First-principles data

DFT-r2SCAN gives β-Mn3Al9Si (remark: without LO-TO splitting) a highest-frequency Γ mode without LO–TO splitting of 416 cm⁻¹.

DFT-HSE06 gives TiSnF6 (space group Fm-3m) an optical permittivity ε_opt of 2.49, an index of refraction of 1.58, a refractive index anisotropy (Δn) of 0.000, a sub-gap reflectivity R of 0.050 and an αe of 12.3 Å³ per formula unit.

DFT-r2SCAN gives La3ONSe2 (space group C2/m) (at 300 K) a cubic anharmonicity of the forces at classical thermal amplitudes as a percentage of the harmonic term of 15, a four-phonon percentage of the total scattering rate of heat-carrying phonons of 12 and a percent of lattice heat conduction due to interband phonon tunneling of 6.

r2SCAN+U predicts that GaMoO3 (space group C2/c) has an average on-site IFC (Ga) of 371 N/m, an average on-site IFC (Mo) of 342 N/m and an average on-site IFC (O) of 244 N/m.

r2SCAN+rVV10 gives RbPt2Se3 (space group R-3m) a formation energy per atom of -0.73 eV/atom.

DFT-r2SCAN gives La2Al2GeS8 (space group Cmc21) (remark: signs depend on the cell's orientation) a Pockels tensor component r33 of -1.50 pm/V, a Pockels tensor component r13 of 1.21 pm/V, a Pockels tensor component r42 of 0.59 pm/V, a Pockels tensor component r23 of 0.53 pm/V and a Pockels tensor component r51 of 0.40 pm/V.

DFT-r2SCAN gives BaP10 (space group Cmc21) (at 600 K) a median vg (heat carriers, lowest-κ direction) of 1.6 km/s and a median τ of heat-carrying phonons along the direction of lowest κ of 7.2 ps.

DFT-r2SCAN predicts that Sr2CuTeO6 (space group I4/m) has a r.m.s. amplitude of thermal vibration of Sr along the c-axis at T = 298 K of 0.096 Å, a 298 K rms displacement ⟨u_⊥c²⟩^(1/2) of strontium atoms of 0.082 Å, a r.m.s. amplitude of thermal vibration of Cu along the c-axis at T = 298 K of 0.091 Å, a 298 K rms displacement ⟨u_⊥c²⟩^(1/2) of copper atoms of 0.063 Å, a r.m.s. amplitude of thermal vibration of Te along the c-axis at T = 298 K of 0.064 Å and a 298 K rms displacement ⟨u_⊥c²⟩^(1/2) of tellurium atoms of 0.056 Å.

DFT-r2SCAN gives HfZrTiPd4As4 (space group Pm) a phonon free energy Fph(50 K) of 28 meV atom⁻¹, a phonon free energy Fph(100 K) of 24 meV atom⁻¹, a phonon free energy Fph(200 K) of 4 meV atom⁻¹, a phonon free energy Fph(298 K) of -27 meV atom⁻¹, a phonon free energy Fph(600 K) of -166 meV atom⁻¹ and a phonon free energy Fph(1000 K) of -409 meV atom⁻¹.

HSE06 + spin-orbit coupling gives hole transport in barium fluorosilicate (space group R-3m) an absolute Seebeck coefficient S(T = 300 K) at doping level N = 1e+18 cm⁻³ of 658 uV/K, an absolute Seebeck coefficient S(T = 300 K) at doping level N = 1e+19 cm⁻³ of 460 uV/K, an absolute Seebeck coefficient S(T = 300 K) at doping level N = 1e+20 cm⁻³ of 265 uV/K and an absolute Seebeck coefficient S(T = 300 K) at doping level N = 1e+21 cm⁻³ of 99 uV/K.

DFT-r2SCAN predicts that Hf3Ni4Bi2Sb2 (space group I-42m) has a phonon cut-off frequency ν_max of 243 cm⁻¹, a maximum longitudinal phonon frequency at the Gamma point of 243 cm⁻¹, a DOS-weighted average phonon frequency ωav of 154 cm⁻¹, a Debye characteristic temperature from the first moment of the phonon spectrum of 296 K, a largest gap in the phonon spectrum of 25 cm⁻¹ and a zero-point energy correction of 28.7 meV atom⁻¹.

DFT-r2SCAN predicts that barium hexafluoroiridate(IV) (space group R-3m) (remark: has imaginary modes) has a phonon ω_min (imaginary modes negative) of -47 cm⁻¹ and a phonon cut-off frequency ν_max of 633 cm⁻¹.

DFT-r2SCAN predicts that ordered Hg0.25Cd0.75Te (space group I-42m) has a no of 2.952 and a refractive index for light polarized along the c axis of 2.947.

r2SCAN + spin-orbit coupling predicts that negative charge carriers (e⁻) in Y4N2Te2S (space group C2/m) (remark: The undoped crystal's own electrons and holes change the coefficient by 10 μV/K or more up to 10¹⁸ per cm³ at 900 K, and the second set's often at heavier doping and lower temperature too. Those values hang on the gap, and on giving electrons and holes the same relaxation time. r2SCAN usually makes a gap too narrow. HSE06 gives these bands a gap of 1.51 eV) has an absolute Seebeck coefficient S(T = 300 K) at doping level N = 1e+18 cm⁻³ of -553 uV/K, an absolute Seebeck coefficient S(T = 300 K) at doping level N = 1e+19 cm⁻³ of -357 uV/K, an absolute Seebeck coefficient S(T = 300 K) at doping level N = 1e+20 cm⁻³ of -173 uV/K and an absolute Seebeck coefficient S(T = 300 K) at doping level N = 1e+21 cm⁻³ of -35 uV/K.

PBEsol + spin-orbit coupling gives ordered Zr0.5Ti0.5Te2 (space group P2/m) a ħω_ph at 50% of cumulative ρ(77 K) of 14 meV.

r2SCAN+U predicts that Ta2VO6 (space group C2/m) has an rms displacement of Ta along the a axis at 298 K of 0.060 Å, an rms displacement of Ta along the b axis at 298 K of 0.053 Å, a r.m.s. amplitude of thermal vibration of Ta along the c-axis at T = 298 K of 0.063 Å, an rms displacement of V along the a axis at 298 K of 0.077 Å, an rms displacement of V along the b axis at 298 K of 0.091 Å and a r.m.s. amplitude of thermal vibration of V along the c-axis at T = 298 K of 0.064 Å.

DFT-r2SCAN gives TmNi4In (space group F-43m) a plasma energy ħω_p of 3.5 eV, an rms Fermi velocity √⟨v_F²⟩ of 0.30 ×10⁶ m/s, a logarithmic average phonon frequency ω_log of 17 meV, a ħω̄_2 of 20 meV, an electron-phonon coupling constant λ times mean square phonon energy of 90 meV² and an energy below which phonons contribute 50% of the EPC constant λ of 16 meV.

r2SCAN + spin-orbit coupling gives holes in AgBi(SO4)2 (space group R-3) an absolute Seebeck coefficient S(T = 600 K) at doping level N = 1e+18 cm⁻³ of 796 uV/K, an absolute Seebeck coefficient S(T = 600 K) at doping level N = 1e+19 cm⁻³ of 597 uV/K, an absolute Seebeck coefficient S(T = 600 K) at doping level N = 1e+20 cm⁻³ of 399 uV/K and an absolute Seebeck coefficient S(T = 600 K) at doping level N = 1e+21 cm⁻³ of 200 uV/K.

DFT-HSE06 predicts that magnesium sulphide (space group R3m) has an optical permittivity ε_opt of 3.73, an index of refraction of 1.93, a refractive index anisotropy (Δn) of 0.010, a sub-gap reflectivity R of 0.101 and an αe of 5.16 Å³ per formula unit. When MgS (Fm-3m) is measured, the refractive index is 2.268 (at 589 nm, 298 K). When MgS (rock salt, Fm-3m) is measured, the electronic permittivity is 5.1.

DFT-r2SCAN predicts that YBO2Se (space group Cmc21) (remark: signs depend on the cell's orientation) has an ionic contribution to the electro-optic coefficient r51 of -0.47 pm/V, an ionic contribution to the electro-optic coefficient r13 of -0.40 pm/V, an ionic contribution to the electro-optic coefficient r42 of -0.17 pm/V, an ionic contribution to the electro-optic coefficient r33 of 0.04 pm/V and an ionic contribution to the electro-optic coefficient r23 of 0.25 pm/V.

DFT-r2SCAN predicts that BaAgScSe2S (space group Cmcm) has an optical permittivity ε_opt of 7.22, an index of refraction of 2.69, a refractive index anisotropy (Δn) of 0.222, a sub-gap reflectivity R of 0.209, an αe of 23.7 Å³ per formula unit and a highest polar LO phonon frequency of 304 cm⁻¹.

r2SCAN+U gives Sr6YFe(BO3)6 (space group R-3) (at 600 K) a median phonon mean free path for heat conduction of 7.9 nm, a median group velocity of heat-carrying phonons of 2.9 km/s and a median phonon lifetime (heat-carrying modes) of 2.3 ps.

r2SCAN+U predicts that orthorhombic yttrium cobaltite has a phonon cut-off frequency ν_max of 693 cm⁻¹, a maximum longitudinal phonon frequency at the Gamma point of 693 cm⁻¹, a DOS-weighted average phonon frequency ωav of 383 cm⁻¹, a Debye characteristic temperature from the first moment of the phonon spectrum of 736 K, a largest gap in the phonon spectrum of 46 cm⁻¹ and a zero-point energy correction of 71.3 meV atom⁻¹.

DFT-r2SCAN predicts that BaSrZnP2 (space group Cmc21) has a temperature coefficient of the valence band edge at room temperature (fixed lattice) of 0.07 meV/K, a zero-point renormalization of the valence band maximum at fixed lattice parameters of 31 meV and a fixed-lattice ΔE_VBM(300 K) of 45 meV.